Computed values

Compound & Case & Method & Remark & WF of the uncoated surface [eV] \\
\hline
bare Cu(100) & ordered monolayer of the amine C4H11N (R-NH2 → RNH2*, R = butyl), 3.94 molecules per nm², 1 per cell & optB88-vdW on rev-vdW-DF2 geometries & not checked against measurements; noisy by about 0.05 eV & 4.82 \\